Simulation summary

[DFT-HSE06] HfFeCo4 (F-43m), neutral hydrogen at an interstitial site, 24-atom cell: largest on-site spin moment = 3.333 μB
[DFT-PBEsol] Fe2Rh3Cu (P-3m1), (10-10) surface, 10.8 Å film (remark: doubtful: the cell's symmetry or starting geometry may have kept it from a lower structure): largest on-site spin moment = 3.202 μB
[DFT-HSE06] ZnRhF6 (R-3), (10-10) surface, 5.8 Å film: largest on-site spin moment = 0.616 μB
[HSE03] Ta2MoCo8Ni (P3m1): largest on-site spin moment = 1.975 μB
[HSE12] Pd2NiAu (P4/mmm), (110) surface, 3.9 Å film: largest on-site spin moment = 1.638 μB
[MS-PBEl] Cs2UBr6 (Fm-3m): largest on-site spin moment = 2.105 μB
[DFT-HSE06] modified spinel Mg2SiO4, chromium substitutional on silicon, 1 in 4 (remark: doubtful: two programs disagree under PBEsol): largest on-site spin moment = 1.874 μB
[SOGGA11] BaNiSe2O8 (R-3): largest on-site spin moment = 1.631 μB
[DFT-HSE06] BaRhBiO6 (P312), (11-20) surface, 8.1 Å film: largest on-site spin moment = 0.411 μB
[PBEsol+SOC] BaCoSeSO8 (Cm): largest on-site spin moment = 2.595 μB, maximum on-site orbital magnetic moment (absolute value) = 0.127 μB
[HSE03] Nb2Co7 (C2/m), (001) surface, 17.5 Å film: largest on-site spin moment = 1.956 μB
[DFT-r2SCAN] Cs2KMoBr4Cl2 (I4/mmm): largest on-site spin moment = 2.509 μB
[DFT-r2SCAN] TaNi7 (Fm-3m): largest on-site spin moment = 0.967 μB
[DFT-HSE06] VSnO4 (I41md), (110) surface, 9.2 Å film: largest on-site spin moment = 0.944 μB
[r2SCAN+rVV10] NaYCoWO6 (P21): largest on-site spin moment = 2.628 μB
[DFT (LDA)] Ga3Al3P5As (P2), neutral antisite phosphorus on the aluminum sublattice (next to 1 As and 3 P), 24-atom cell: largest on-site spin moment = 0.004 μB